DFT results

CoSbO4 [C2/c]
functional: DFT-LDA
net spin moment: 0.33 μB per atom

Y2ScAu2 [P4/mbm], (101) surface, 11.8 Å film
functional: r2SCAN+SOC
average DOS within approximately ±0.2 eV of the Fermi level: 1.189 states/eV per atom

CaRuBN [P4/nmm], (100) surface plane, thickness t = 7.1 Å
functional: optB86b-vdW
average DOS within approximately ±0.2 eV of the Fermi level: 0.641 states/eV per atom

Ba2AuO2Cl [R-3m], neutral O vacancy, 42-atom cell, from the pure elements
functional: r2SCAN+D3(BJ)
E_form: 3.75 eV

Ni2Cu [C2/c], (001) surface plane, thickness t = 8.1 Å
functional: r2SCAN+rVV10
average DOS within approximately ±0.2 eV of the Fermi level: 1.058 states/eV per atom
spin polarization near EF: -69.10 %
largest atomic spin magnetic moment: 0.813 μB

CsClF2 [C2/m]
functional: r2SCAN meta-GGA
remark: doubtful
mh* (harmonic average over directions): 6.341 m_e

SrLaAuSTe2 [Cmcm]
functional: SevenNet-l3i5 (machine-learned potential)
average volume per atom: 29.9 Å³/atom

Ta4Mo2RuCo [R-3m]
functional: HSE06 hybrid DFT
average DOS within approximately ±0.4 eV of the Fermi level: 0.289 states/eV per atom
spin polarization near EF: 23.85 %
largest atomic spin magnetic moment: 1.833 μB

VMoB2 [Pmc21]
functional: r2SCAN meta-GGA
bulk modulus B: 307 GPa

Ag2PdSnF8 [P-1], (110) surface plane, thickness t = 3.7 Å
functional: HSEsol
computed energy gap: 3.20 eV

YNiF5 [C2/c], (100) surface plane, thickness t = 8.1 Å
functional: HSE06 hybrid DFT
remark: not the ground state
VBM depth below vacuum: 9.23 eV

Cd5ZnS6 [Pm], neutral Cd interstitial (Cd_i), relative to the pure elements, supercell of 24 atoms
functional: DFT-LDA
remark: doubtful: it includes the strain energy of another functional's geometry
E_form: 2.17 eV

Zn3SSeTe [Imm2]
functional: DFT (PBEsol)
average volume per atom: 23.0 Å³/atom

Ta2WS5Se [Cm], atomically thin sheet, layer number N = 1
functional: r2SCAN+D3(BJ)
average nearest-neighbor distance ⟨dNN⟩: 2.440 Å
thickness between the outermost atoms: 3.263 Å
lattice constant a: 5.728 Å
b: 9.895 Å

InAl2P2Sb [P3m1], (11-20) surface plane, thickness t = 4.1 Å
functional: DFT (PBEsol)
E_surf: 0.47 J m⁻²

V6Ge2P [P31m], neutral interstitial O (O_i), relative to the pure elements, supercell of 27 atoms
functional: r2SCAN meta-GGA
E_form: -2.20 eV

TiCl3 [C2/c], sheet, 2 layers
functional: DFT-LDA
remark: doubtful
work function φ: 5.16 eV

CaPtSi [P21/c], (010) surface plane, thickness t = 8.6 Å
functional: MS1
average DOS within approximately ±0.2 eV of the Fermi level: 0.432 states/eV per atom

Fe15Si [Pm-3m]
functional: PBEsol+DMFT
maximum long-time d-shell magnetic moment in the paramagnetic phase: 2.136 μB
maximum short-time (τ = 0) d-shell moment: 2.505 μB

YAsO4 [P6222]
functional: r2SCAN meta-GGA
formation energy: -2.40 eV per atom

NbMo3S2Se6 [P-6m2]
functional: r2SCAN+D3(BJ)
average DOS within approximately ±0.4 eV of the Fermi level: 0.190 states/eV per atom

Ca3Pd7Ag2 [C2/m], neutral Ag interstitial (Ag_i), 36-atom supercell
functional: HSE06 hybrid DFT
average DOS within approximately ±0.4 eV of the Fermi level: 0.263 states/eV per atom

Fe8Al2Si [C2/m], (100) surface plane, thickness t = 5.0 Å
functional: PBEsol+DMFT
maximum long-time d-shell magnetic moment in the paramagnetic phase: 2.141 μB
maximum short-time (τ = 0) d-shell moment: 2.513 μB

CaAu3Sn3 [P21/m], (110) surface plane, thickness t = 8.0 Å
functional: HSE03
work function φ: 3.97 eV